Computed values

With DFT (PBEsol), we obtain for Pb substituting for Ga in zinc-blende GaP (space group F-43m) (1 in 16) (remark: doubtful: it includes the strain energy of another functional's geometry) a ΔE_sub of 2.27 eV.
With DFT (PBE), we obtain for Sb substituting for Te in trigonal Te (space group P3221) (1 in 27) (remark: doubtful) a ΔE_sub of 0.07 eV.
With DFT (PBEsol), we obtain for a Cs-for-K substitution in potassium chloride (KCl) (space group Pm-3m, cubic) (1/16 substitution) (remark: doubtful: it includes the strain energy of another functional's geometry) a ΔE_sub of -0.03 eV.
Calculations on a Mg-for-Ga substitution in In2GaAlSb4 (space group P-4m2, tetragonal) (1/4 substitution) with PET-OMAD-S (machine-learned potential) yield a ΔE_sub of 0.10 eV.
With DFT-LDA, we obtain for a Sb-for-Sn substitution (site 2 of 2) in Sn2Si3Ge5 (space group Cm, monoclinic) (1/6 substitution) a ΔE_sub of 0.59 eV.
With r2SCAN+D3(BJ), we obtain for N substituting for Se in BiSb3SeTe5 (space group R3m) (1 in 4) a ΔE_sub of 2.61 eV.
With DFT (PBE), we obtain for a Ga-for-Nb substitution in niobium(IV) carbide (NbC) (space group F-43m, cubic) (1/16 substitution) a ΔE_sub of 2.04 eV.
Calculations on Mo substituting for Ti in rock-salt TiC (space group Fm-3m) (1 in 16) with DFT (PBEsol) yield a ΔE_sub of 1.13 eV.